Simulation summary

r2SCAN meta-GGA predicts that substitutional H on an O site in amorphous In-Ga-Sn-Zn oxide, In:Ga:Sn:Zn = 2:1:1:2 (site average) (remark: a learned potential made the glass; not checked against measurements) has a H incorporation energy per atom in the vacancy, referenced to H2 gas, charge 0 when empty and +1 when filled, Fermi level at the CBM (negative is favorable) of -0.67 eV and a H incorporation energy per atom in the vacancy, referenced to H2 gas, charge +2 when empty and +1 when filled, Fermi level at the CBM (negative is favorable) of 0.07 eV.